Simulation summary

r2SCAN with HSE06 band edges predicts that substitutional samarium on the calcium site in Ca₄TiN₄ [P1̄] (2i Wyckoff site with reduced coordinates (0.27, 0.52, 0.93)) has an emission bandwidth at room temperature for hole capture by a center of charge 0 of 0.46 eV.